With GW (G0W0@PBE), we obtain for fluorite-type BaCl2 (+1.5% uniaxial deformation along [001], cell otherwise fixed) a theoretical band gap of 7.73 eV.